Calculated properties

r2SCAN+U gives the lithium actinium chromium oxide LiAc₃Cr₂O₉ (C2) a bulk over shear modulus of 1.71, a longitudinal sound speed of 5.77 km/s, a transverse sound speed of 3.31 km/s, a mean sound speed of 3.68 km/s, a Debye temperature of 478 K and a minimum lattice thermal conductivity of 1.3 W/(m K). r2SCAN+U predicts that CaLaNiFeO₆ (Pc) has a bulk over shear modulus of 2.09, a longitudinal sound speed of 6.82 km/s, a transverse sound speed of 3.68 km/s, a mean sound speed of 4.11 km/s, a Debye temperature of 549 K and a minimum lattice thermal conductivity of 1.6 W/(m K).